{"compound": "Hg₇S₂Te₅", "space_group": "R3m, #160", "system": "at 1 GPa", "method": "HSE06", "calculated energy gap [eV]": 0.00}
{"compound": "O₉Pb₃TaZr₂", "space_group": "P3̄m1, #164", "system": "on the lattice of Pb3TaTi2O9", "method": "vdW-DF", "calculated energy gap [eV]": 0.00}
{"compound": "ClSeY", "space_group": "Pmmn, #59", "system": "on the lattice of YSCl", "method": "HSE06+D3", "calculated energy gap [eV]": 3.03}
{"compound": "Ag₅Ca₄Sr", "space_group": "P4/mmm, #123", "system": "+1% biaxial strain in the (001) plane", "method": "PBEsol", "DOS within ~0.2 eV of EF [states/eV per atom]": 0.688, "strain energy [meV per atom]": 1.221, "⟨σ∥⟩ (tension positive) [GPa]": 0.779}